Computed values

As2 Cd1 Rb2 Zn1 (#115) by SCAN => volume 27.6 Å³/atom
Ga1 Gd1 O3 (#63) by r2SCAN+SOC => largest spin moment on one atom 6.735 μB, largest orbital moment on one atom, in size 0.007 μB
C6 Hf1 Nb3 Si2 (#156) by rMS-RPBEl => density of states within about 0.4 eV of the Fermi level 0.374 states/eV per atom
Ca2 Rh1 (#62) by PET-OMat-S (machine-learned potential) (remark: without LO-TO splitting) => highest zone-center phonon frequency 216 cm-1